Computed values

SiO2(101) (α-cristobalite, single SiOH: 4.9 nm⁻²), surface O atom (bonded to H and Si, and to Hf of the adsorbate; level with the adsorbate-free surface's top heavy atom) beside the adsorbed product of the step Hf-O-H* + GaMe3 → Hf-O-GaMe2* + CH4 (earlier: HfCl4 binds at O-H and loses Cl as HCl, then H2O replaces the grafted group's Cl with OH, releasing HCl (three times)), adsorbate coverage of 0.61 per nm²; r²SCAN on r²SCAN+rVV10 geometries (remark: the product may have lower forms); initial-state Bader charge of O (no core hole): -1.46 e; net Bader charge of the core-ionized oxygen atom, core-hole charge included: -0.90 e